Computed values

A neutral Sb vacancy in Sb2Te3 [R-3m] (35-atom cell, Te-rich) was studied in MACE-MPA-0+D3(BJ) (machine-learned potential), where its E$_{f}$ equals 0.6 eV.
Within DFT-PBEsol, a neutral missing tellurium atom in MgSrBaTeO$_{6}$ [F$\bar{4}$3m, No. 216] (40-site supercell, all Δμ = 0 relative to the elemental phases) (remark: doubtful) is found to have an E$_{f}$ of 14.0 eV.